{"compound": "the reaction C2H5* → CH3CH* + H* on Si-terminated NbSi2(10-12)", "method": "optB88-vdW//rev-vdW-DF2", "remark": "not checked against measurements", "ΔE of reaction with adsorbates at infinite separation [eV]": 0.13}